Q: What does r2SCAN+rVV10 give for a Pca2_1 Hf0.5Zr0.5O2(001) ferroelectric capacitor with Si-terminated CoSi2(001) electrodes under short-circuit boundary conditions (8 cation planes thick, ordered alloy, fluorite-type CoSi2 strained to fit the film, abrupt single-domain model, polarization counted from cubic fluorite, with 1/2 H added for each outermost cation at its top interface, polarized away from the top interface, at the interface that the polarization points away from) (remark: not checked against measurements; the electrode is strained by up to 5.1%)?
A: The areal density of H(film)–Si(electrode) contacts is 3.8 per nm², the min. contact length (film H to electrode Si) is 1.54 Å, the average H–Si contact length (H in the film, Si in the electrode) is 1.54 Å, the areal density of O(film)–Si(electrode) contacts is 7.6 per nm², the min. contact length (film O to electrode Si) is 1.68 Å and the average O–Si contact length (O in the film, Si in the electrode) is 1.68 Å.